DFT results

HNEtMe adsorbed on Si(100)-(2×1), with one OH and one H on each dimer, and every OH on the same side of the row, molecular adsorption, coverage 0.85 nm⁻²; ωB97M-V//r2SCAN+rVV10 (remark: not checked against measurements); adsorption energy (negative if bound) -0.83 eV
SiI4/α-cristobalite SiO2(101), single-silanol density 4.9 nm⁻², molecular adsorption, coverage 0.61 nm⁻²; HSE06-D3//r2SCAN+rVV10 (remark: the same calculation in r2SCAN+rVV10 missed its lab check); adsorption energy (negative if bound) -0.87 eV